{"formula": "ordered PtCoGe0.5Si1.5", "sg": "Pm, No. 6", "xc": "PBEsol", "mean atomic volume [Å³/atom]": 13}
{"formula": "Al12 Co3 Ni1 Ta8", "sg": "R-3m, No. 166", "xc": "PET-OMat-S (machine-learned potential)", "mean atomic volume [Å³/atom]": 15}
{"formula": "ordered ZrS0.2Se1.8", "sg": "P3m1, No. 156", "case": "-3% (0001) biaxial strain", "xc": "rVV10", "mean atomic volume [Å³/atom]": 25}
{"formula": "PdNiIn2Bi", "sg": "P3m1", "case": "+1.5% biaxial strain in the (10-10) plane", "xc": "PET-OMat-S (machine-learned potential)", "mean atomic volume [Å³/atom]": 22}